[r²SCAN+D4] ordered Sb₂Se₀.₅S₂.₅ in Cm, 2D slab, 3 ML (remark: doubtful): ionization potential (IP) = 5.1 eV
[PBE] Zn6SSe5 in Cm, (010) surface, 18.1 Å film: ionization potential (IP) = 5.7 eV
[PBEsol] TaNO in C2/m, (110) surface, 11.1 Å film: ionization potential (IP) = 6.5 eV
[r²SCAN+D3(BJ)-ATM] ordered SnS₁.₅Se₀.₅ in Cm, 2D slab, 4 ML (remark: doubtful): ionization potential (IP) = 6.2 eV
[PBE] W₂MoS₆ (tungsten molybdenum sulfide) in Cm, 2D slab, 2 ML (remark: doubtful): ionization potential (IP) = 5.3 eV
[HSE06@PBE] Br2 I2 In1 Li1 in P2/m, 2D slab, 2 ML (remark: doubtful: the step to a band edge, which was taken from another method's bands, may not hold here): ionization potential (IP) = 7.2 eV
[PW91] Nb3N5 in Cmcm, (001) surface, 15.5 Å film: ionization potential (IP) = 4.6 eV
[r2SCAN] CaCd₂P₂ (calcium cadmium phosphide) in P3̄m1, (112̄0) facet, slab thickness = 6.5 Å: ionization potential (IP) = 4.6 eV